First-principles data

Q: What does rev-vdW-DF2 give for Al(CH3CH(CH2)CH3)3 adsorbed on Al-terminated RuAl(100) precovered with 1.2 chd per nm² (1.61 nm² cell, chd: 1,3-cyclohexadiene) (remark: this method missed its lab check on clean surfaces)?
A: The adsorption energy (negative if bound) is -1.05 eV.

Task: estimate the RPBE-D3//r2SCAN+rVV10 result for EtOH adsorbed on α-cristobalite SiO2(101) with 4.9 NH2 per nm² (coverage 0.61 per nm², intact) (remark: not checked against measurements; the surface is metastable, as it has a lower form).
Answer: adsorption energy (negative if bound) -0.63 eV

Q: What does HSE06-D3//r2SCAN+rVV10 give for clean monoclinic HfO<sub>2</sub>(-111) substrate after SiH<sub>3</sub>Cl adsorption (intact molecule, surface coverage 0.76 nm^-2) (remark: not checked against measurements; partly dissociated, with a bond stretched by over 18%; at best metastable, as a reacted form is lower in r2SCAN+rVV10)?
A: The adsorption energy (negative if bound) is -1.93 eV.

Task: estimate the optB88-vdW//rev-vdW-DF2 result for the I adatom on Si-terminated tetragonal WSi<sub>2</sub>(112) at an initial F coverage of 14.5 nm⁻² (A = 1.24 nm²) (remark: the same calculation in rev-vdW-DF2 missed its lab check on clean surfaces; the surface itself rearranges; the layer rearranges into a higher form than its reference, and a lower one may exist; an adsorbed state may be short-lived; the layer has a lower arrangement that the search missed; may include a further rebuilding of the surface).
Answer: adsorption energy (negative if bound) -1.85 eV and change in adsorption energy from the clean surface (positive if weaker) 0.91 eV

Q: What does RPBE//rev-vdW-DF2 give for RuCl2(CO)3 on the (0001) surface of ruthenium precovered with 15.7 zinc atoms per nm² (1.02 nm² cell) (remark: the same calculation in rev-vdW-DF2 missed its lab check on clean surfaces; it may split as it lands)?
A: The adsorption energy (negative if bound) is -0.73 eV.

Task: estimate the rev-vdW-DF2 result for MoOCl<sub>3</sub> on Mo(110) with 10.7 preadsorbed NH per nm² (A = 1.12 nm²) (remark: this method missed its lab check on clean surfaces; the layer rearranges into a higher form than its reference, and a lower one may exist; it may split as it lands).
Answer: adsorption energy (negative if bound) -2.87 eV

Task: estimate the RPBE//rev-vdW-DF2 result for CH<sub>3</sub>OH* on Rh(211) at an acac precoverage of 1.7 nm⁻² (1.78 nm² cell, acac: acetylacetonate) (remark: the same calculation in rev-vdW-DF2 missed its lab check on clean surfaces).
Answer: adsorption energy (negative if bound) -0.36 eV

Task: estimate the optB88-vdW//rev-vdW-DF2 result for SiCl4 adsorbed on Si-terminated C54-TiSi2(111) precovered with 3.3 (Cp) per nm² (A = 1.82 nm²) (remark: the same calculation in rev-vdW-DF2 missed its lab check on clean surfaces).
Answer: adsorption energy (negative if bound) -0.54 eV

Q: What does optB88-vdW//rev-vdW-DF2 give for Co(iPr-dad)2 adsorbed on Si-terminated CoSi2(111) precovered with 6.1 H per nm² (1.49 nm² cell, iPr-dad: 1,4-diisopropyl-1,4-diazabutadiene) (remark: the same calculation in rev-vdW-DF2 missed its lab check on clean surfaces)?
A: The adsorption energy (negative if bound) is -1.61 eV and the change in adsorption energy from the clean surface (positive if weaker) is 0.10 eV.

Task: estimate the RPBE//rev-vdW-DF2 result for Cu(iPr-amd) adsorbed on Al/Cu-terminated η2-CuAl(001) (axes b < c < a) (iPr-amd: N,N'-diisopropylacetamidinate) (remark: the same calculation in rev-vdW-DF2 missed its lab check).
Answer: adsorption energy (negative if bound) -2.65 eV and formation energy (against Cu(s), CH4(g), NH3(g) and H2(g)) 8.21 eV

Task: estimate the RPBE-D3//r2SCAN+rVV10 result for H<sub>2</sub> adsorbed at the bare (10-10) facet of GaN (intact molecule, surface coverage 1.01 nm^-2) (remark: not checked against measurements; at best metastable, as a reacted form is lower in r2SCAN+rVV10).
Answer: adsorption energy (negative if bound) -0.13 eV

Task: estimate the r2SCAN+rVV10 result for C2H6 adsorbed on Ge(100)-(2×1), with one OH and one H on each dimer, and every OH on the same side of the row (coverage 0.78 per nm², intact) (remark: not checked against measurements).
Answer: adsorption energy (negative if bound) -0.24 eV